{"formula": "rhombohedral TiV2C2", "sg": "R-3m", "xc": "LDA", "formation energy [eV/atom]": -0.7}